DFT results

crystal  symmetry  system  theory  calculated band-gap energy [eV]  experimental value
beta-Si₃N₄  -  -0.8% biaxial strain in the (0001) plane  PBE+D3  4.03  unstrained Si3N4 (amorphous): band gap 5.0 eV (approximate value)
Sr₂PbTiO₆  Fm3̄m  -  rSCAN  2.30  -